Calculated properties

Ba₃Ga₂Al₃ in No. 63; r2SCAN; Al 3p electron count per atom (filled states) 2.5; aluminum 3p band centre (filled states only, Fermi level at zero) -2.04 eV
CaCo₂Mn₄O₁₂ in No. 5; r2SCAN+U+rVV10; energy above the ground-state hull 58 meV atom⁻¹; crystallographic density Dx 4.57 g/cc
Mg2Ag3Zn2 in C2/m; r2SCAN; electronic density of states at the Fermi level N(EF) 0.27 per eV per atom
Pb₅CuBr₁₂ in No. 12; r2SCAN+U+rVV10; average on-site plus induced spin moment μs per Cu 1 μ_B
HfFe₂B₂ in No. 139; r2SCAN; stiffness coefficient c11 358 GPa; stiffness coefficient c12 254 GPa; stiffness coefficient c13 98.5 GPa; stiffness coefficient c33 465 GPa; stiffness coefficient c44 169 GPa; stiffness coefficient c66 245 GPa
SO3 in Ama2; r2SCAN+rVV10; S 3p electron count per atom (filled states) 1.4; occupied S 3p band center relative to the valence band maximum -5.89 eV; O 2p electron count per atom (filled states) 4.6; occupied O 2p band center relative to the valence band maximum -2.54 eV
Co₃Ir in No. 47; r2SCAN; hyperbolic bandwidth 0.00 eV; absorptive part ε2 of the interband dielectric function averaged from 800 to 2500 nm 46
Y₄Ta₂Al₃C₃ in No. 15; r2SCAN; Y 4d contribution to N(EF) in states per eV per Y atom 0.43; Ta 5d contribution to N(EF) in states per eV per Ta atom 0.49; Al 3p contribution to N(EF) in states per eV per Al atom 0.24; C 2p contribution to N(EF) in states per eV per C atom 0.094
AgMn2InS4 in I-42m; r2SCAN; average on-site plus induced spin moment μs per Mn 4.87 μ_B
Na₂Ga₂SeS₂ in No. 12; HSE06; calculated bandgap energy 2.62 eV
ZnPt2Se3 in P-3m1; r2SCAN; NN Pt–Se separation 2.46 angstrom; NN Zn–Pt separation 2.68 angstrom
SnHPO₄ (stannous hydrogen phosphate) in No. 14; r2SCAN+rVV10; ⟨q_Bader⟩(Sn) 1.55 e; ⟨q_Bader⟩(H) 0.67 e; ⟨q_Bader⟩(P) 3.87 e; ⟨q_Bader⟩(O) -1.52 e